DFT results

Task: estimate the r²SCAN result for monoclinic CoIrPt<sub>4</sub>Ni<sub>2</sub>Si<sub>8</sub> (space group Cm) (remark: doubtful: it includes the strain energy of another functional's geometry).
Answer: energy relative to the composition-weighted average of IrPt<sub>2</sub>NiSi<sub>4</sub> and CoPt<sub>2</sub>NiSi<sub>4</sub> in their Pm forms 0.485 meV per atom